Compound, Symmetry, Theory, High-frequency dielectric constant ε∞ in the independent-particle approximation, Variation of the optical absorption onset with polarisation [eV], Calculated absorption onset offset E_onset − Eg [eV]
orthorhombic antimony sulfochloride, Pna21, "an independent-particle absorption spectrum (r2SCAN+D4, shifted to HSE06's gap)", 6.93, 0.12, 0.38